First-principles data

Within r²SCAN+rVV10, Ca2H2Te3 (C2/m, no. 12) (spin-unpolarized) is found to have a volume of 27 Å³/atom.

NbOCl3 (P-421m, no. 113) was studied in r²SCAN+D4, where its lowest optical vibration equals 25 cm⁻¹, its highest vibration at Γ, with the longitudinal shift equals 870 cm⁻¹, its total width of the hyperbolic ranges equals 291 cm⁻¹ and its lowest polar vibration equals 161 cm⁻¹.

NaCu5V2S8 (I-4m2, no. 119) was studied in DFT (r2SCAN), where its calculated least direct gap equals 1.13 eV.

Within hybrid DFT (HSE06), Li2ZnS2 (P-4m2) is found to have a calculated least direct gap of 3.86 eV.